The band of the antisymmetric deformation of GeH3 bonded to Ge (2 modes per cell) at the reacting site after the step GeH4(g) → GeH3* + H* (at neighbouring atoms of two dimers in one row (bare Si and bare Ge)) on clean (2 × 1) Si(001) surface (supercell cross-section 2.4 nm²) was studied in r2SCAN+rVV10 (remark: the product may have lower forms), where its intensity-weighted harmonic frequency ΣI_iω_i/ΣI_i equals 873 cm^-1 and its harmonic frequency ω of the deuterated analog (D for H) equals 621 cm^-1.